Calculated properties

rhombohedral AlLaO₃ in R-3c, Si dopant on an Al site (SiAl) by HSE06 + a hydrogenic model with r2SCAN's band mass (remark: r2SCAN misplaces the host's 4f levels; the host's gap may be too narrow; this method missed its lab check) -> (+/0) donor level above the valence band 5.41 eV, (+/0) donor level below the conduction band 0.01 eV
ZnTe, Hf dopant on a Zn site (HfZn) by r2SCAN+rVV10 with HSE06 band edges (remark: spin-orbit coupling matters here, and is left out; less sure for a partly filled d or f shell; a charge may not be stable) -> (0/-) acceptor level above the valence band 2.08 eV, (0/-) acceptor level below the conduction band 0.24 eV, (-/2-) double acceptor level above the valence band 2.17 eV, (-/2-) double acceptor level below the conduction band 0.16 eV
monoclinic HfO₂, interstitial H atom (Hᵢ), total spin moment of 0 μB in the +1 charge state and 1 μB in the 0 charge state, with a metastable structure in the 0 charge state by r²SCAN (remark: one charge is never the lowest (negative U); one charge would lose its carrier to a band; this method missed its lab check) -> (+/0) donor level above the valence band 4.60 eV, (+/0) donor level below the conduction band -0.02 eV
4H-SiC in P63mc, Cl on C's site next to interstitial O, in its lowest form at each charge by r²SCAN (remark: its two charges lie on unlike sites or axes; not checked against measurements) -> (3+/+) transition level above the valence band 0.18 eV, pressure coefficient of ε(+3/+1) − EV -6 meV/GPa, pressure coefficient of the (+3/+1) transition level relative to the conduction band, as depth below the CBM 8 meV/GPa
MgO, Os dopant on a Mg site (OsMg), energetically preferred configuration in each charge state by DD-r2SCAN (remark: not checked against measurements) -> (2+/+) double donor level above the valence band 3.48 eV, pressure coefficient of ε(+2/+1) − EV -16 meV/GPa, pressure coefficient of the (+2/+1) transition level relative to the conduction band, as depth below the CBM 80 meV/GPa
N-doped amorphous In-Ga-O (one N_O, In:Ga = 1:1), O site, d(Ga–O) = 1.88, 1.93 Å and d(In–O) = 2.17 Å in the defect-free cell by HSE06 (remark: a learned potential made the glass; not checked against measurements, and a related check on crystals missed; one site in one model) -> (+/-) transition level above the valence band 2.23 eV
B-Nb₂O₅, interstitial As atom (Asᵢ) by DD-RSH-CAM (remark: a lower state may be missing; this method missed its lab check) -> (3+/2+) triple donor level above the valence band 4.22 eV, (3+/2+) triple donor level below the conduction band 0.75 eV, (2+/-) transition level above the valence band 4.23 eV, (2+/-) transition level below the conduction band 0.74 eV
interstitial Ru in amorphous Si₃N₄, averaged over cells with only the lowest-energy site of each counted by r²SCAN (remark: not checked against measurements; a learned potential made the glass; the guest binds to a flaw of the glass in some cells) -> (2+/+) double donor level above the valence band 0.55 eV, (+/0) donor level above the valence band 1.18 eV, (0/-) acceptor level above the valence band 1.87 eV
cubic Y₂O₃ in Ia-3, F dopant on an O site neighboring a F dopant on an O site (FO–FO), energetically preferred configuration in each charge state by DD-r2SCAN (remark: the pair may not be bound; its two charges lie on unlike sites or axes; not checked against measurements) -> (2+/0) transition level above the valence band 5.43 eV, pressure coefficient of ε(+2/0) − EV 8 meV/GPa, pressure coefficient of the (+2/0) transition level relative to the conduction band, as depth below the CBM 21 meV/GPa
Al₇GaN₈ in Cm, P dopant on a N site (PN), ordered alloy, lattice site 2a, coordination shell Al ×3, Ga ×1 at avg. 1.91 Å by DD-RSH-CAM (remark: an unsure finite-size correction) -> (6+/+) transition level above the valence band 0.89 eV, (6+/+) transition level below the conduction band 5.10 eV
O substituting for Bi in free-standing monolayer BiOCl by HSE06 (remark: the same atoms are lower as another defect; one charge is never the lowest in HSE06 (negative U); such values missed their lab check) -> (2+/+) double donor level above the valence band 0.43 eV, (2+/+) double donor level below the conduction band 3.34 eV, ε(+2/+1) − E_vac -7.75 eV
trigonal NbLiO₃, interstitial Cr atom (Crᵢ) by HSE06 (remark: a lower state may be missing; less sure for a partly filled d or f shell; the host's gap is unsure; the guest may have taken a host atom's site; this method missed its lab check) -> (4+/3+) transition level above the valence band 1.48 eV, (4+/3+) transition level below the conduction band 3.75 eV, (3+/2+) triple donor level above the valence band 4.34 eV, (3+/2+) triple donor level below the conduction band 0.89 eV
GaInZnO₄ in R3m, interstitial Li atom (Liᵢ) by DD-RSH-CAM + a hydrogenic model with r2SCAN's band mass (remark: a lower state may be missing; the host's gap may be too wide; this method missed its lab check) -> (+/0) donor level above the valence band 4.44 eV, (+/0) donor level below the conduction band 0.03 eV
substitutional Si on the Hf site in freestanding 1T-HfS₂ monolayer by rev-vdW-DF2 (remark: such values missed their lab check) -> (0/-) acceptor level above the valence band 1.15 eV, (0/-) acceptor level below the conduction band 0.07 eV, ε(0/-1) − E_vac -5.37 eV, (-/2-) double acceptor level above the valence band 1.57 eV, (-/2-) double acceptor level below the conduction band -0.35 eV, ε(-1/-2) − E_vac -4.95 eV
substitutional Mg on the Sn site in freestanding 1T-SnS₂ monolayer by dielectric-dependent range-separated hybrid r2SCAN (remark: the defect holds the carrier little better than the perfect sheet does; the same atoms are lower as another defect; such values missed their lab check) -> (2+/+) double donor level above the valence band 0.53 eV, (2+/+) double donor level below the conduction band 3.05 eV, ε(+2/+1) − E_vac -7.49 eV
Al₇ScN₈ in Cm, As dopant on an Al site (AsAl), ordered compound, not a random alloy, Wyckoff site 2a, 4 × N at d_avg = 1.91 Å by DD-RSH-CAM (remark: a charge may not be stable) -> (2-/4-) transition level above the valence band 5.72 eV, (2-/4-) transition level below the conduction band 0.29 eV
interstitial Sb in amorphous Si₃N₄, averaged over cells with only the lowest-energy site of each counted by HSE06 on r2SCAN geometries (remark: not checked against measurements; a learned potential made the glass; the guest binds to a flaw of the glass in some cells) -> (3+/+) transition level above the valence band 1.50 eV, (+/0) donor level above the valence band 2.32 eV, (0/-) acceptor level above the valence band 2.51 eV
GeSi₃ in P-4m2, Cd dopant on a Ge site (CdGe), ordered phase of the alloy by DD-RSH-CAM (remark: a charge may not be stable; may be too deep; this method missed its lab check) -> (-/2-) double acceptor level above the valence band 0.73 eV, (-/2-) double acceptor level below the conduction band 0.16 eV
hawleyite (CdS), Er dopant on a Cd site (ErCd) by HSE06 + a hydrogenic model with r2SCAN's band mass (remark: this method missed its lab check; 4f levels left out) -> (+/0) donor level above the valence band 2.08 eV, (+/0) donor level below the conduction band 0.03 eV
Ti interstitial impurity inside a free-standing trigonal-prismatic (2H) MoS₂ monolayer by r2SCAN+rVV10+SOC (remark: the same atoms are lower as another defect; such values missed their lab check) -> (+/0) donor level above the valence band 0.31 eV, (+/0) donor level below the conduction band 1.42 eV, ε(+1/0) − E_vac -5.82 eV, (0/-) acceptor level above the valence band 1.40 eV, (0/-) acceptor level below the conduction band 0.33 eV, ε(0/-1) − E_vac -4.72 eV
Zr on W's site beside an adatom of H in free-standing monolayer 2H-WS2 by dielectric-dependent range-separated hybrid r2SCAN (remark: depends on the cell's size; the same atoms are lower as another defect; such values missed their lab check) -> (+/0) donor level above the valence band 0.18 eV, (+/0) donor level below the conduction band 2.75 eV, ε(+1/0) − E_vac -6.25 eV
Ge₄Se₃S in P-1, interstitial As atom (Asᵢ), ordered phase of the alloy by DD-RSH-CAM (remark: a lower state may be missing; a charge may not be stable; this method missed its lab check) -> (3+/+) transition level above the valence band 0.21 eV, (3+/+) transition level below the conduction band 1.20 eV
Ge, substitutional Co impurity (CoGe), spin-polarized, total moment 1 μB at charge state 0 and 2 μB at charge state -1 by HISS (remark: may be a broken-symmetry spin state; depends on the cell's size; this method missed its lab check) -> (0/-) acceptor level above the valence band 0.17 eV, (0/-) acceptor level below the conduction band 0.89 eV; vs experiment: Ge (Fd-3m): defect level above the valence band = 0.25 eV (for Co, acceptor, first level), defect level below the conduction band = 0.3 eV (for Co, acceptor)
cubic perovskite TiSrO₃, Ga dopant on a Sr site (GaSr) by HSE06 (remark: the host's gap is unsure; this method missed its lab check) -> (+/-) transition level above the valence band 2.95 eV, (+/-) transition level below the conduction band 0.38 eV
an extra Al atom in amorphous Si2N2O, mean over cells' lowest sites by HSE06 on r2SCAN geometries (remark: not checked against measurements; a learned potential made the glass; the guest binds to a flaw of the glass in some cells; a charge between them is left out, as it didn't stay on the guest) -> (3+/+) transition level above the valence band 1.17 eV
sapphire (Al₂O₃), Pt dopant on an Al site (PtAl) by DD-RSH-CAM (remark: spin-orbit coupling matters here, and is left out; less sure for a partly filled d or f shell; the host's gap may be too wide) -> (+/0) donor level above the valence band 5.06 eV, (+/0) donor level below the conduction band 4.92 eV, (0/-) acceptor level above the valence band 5.67 eV, (0/-) acceptor level below the conduction band 4.31 eV
h-BN in P63/mmc, interstitial Si by HSE06 (remark: a lower state may be missing; a charge may not be stable; the host's gap may be too narrow; this method missed its lab check) -> (2-/3-) triple acceptor level above the valence band 5.44 eV, (2-/3-) triple acceptor level below the conduction band 0.07 eV
N on O's site in amorphous Ga-Zn oxide (Ga:Zn = 1:1), at an O site originally bonded to Ga at 1.83 Å, Zn at 1.97 Å, Zn at 2.07 Å, Zn at 2.31 Å by r²SCAN (remark: a learned potential made the glass; not checked against measurements, and a related check on crystals missed; one site in one model) -> (+/-) transition level above the valence band 0.57 eV
tetragonal PbTiO3 in P4mm, Bi on Pb's site by r2SCAN with HSE06 band edges + a polaron self-interaction correction (remark: spin-orbit coupling matters here, and is left out; the host's gap is unsure; this method missed its lab check) -> (+/0) donor level above the valence band 2.96 eV, (+/0) donor level below the conduction band 0.10 eV
zinc-blende SiGe in F-43m, N on Si's site, an ordered alloy, net spin 0 μB at charge +1 and 1 μB at charge 0 by r²SCAN (remark: this method missed its lab check) -> (+/0) donor level above the valence band 0.25 eV, (+/0) donor level below the conduction band 0.52 eV
GaAs, Pd dopant on a Ga site (PdGa) by G0W0 from r2SCAN + r2SCAN relaxation energies (remark: spin-orbit coupling matters here, and is left out; may be too deep; less sure for a partly filled d or f shell; a charge may not be stable; a lower state may be missing; not converged with the cell's size; not checked against measurements) -> (-/2-) double acceptor level above the valence band 1.28 eV
double selenium vacancy on adjacent sites of one atomic plane in suspended monolayer 2H-MoSe₂ by HSE06 (remark: the defect holds the carrier little better than the perfect sheet does; such values missed their lab check) -> (-/2-) double acceptor level above the valence band 2.20 eV, (-/2-) double acceptor level below the conduction band -0.23 eV, ε(-1/-2) − E_vac -3.52 eV